DFT results

Task: estimate the r²SCAN+SOC result for hole-type charge carriers in BaSrS₂ in R3̄m.
Answer: Seebeck coefficient at 600 K (doping 1e+18 per cm³) 702 μV/K, Seebeck coefficient at 600 K (doping 1e+19 per cm³) 504 μV/K, Seebeck coefficient at 600 K (doping 1e+20 per cm³) 314 μV/K and Seebeck coefficient at 600 K (doping 1e+21 per cm³) 160 μV/K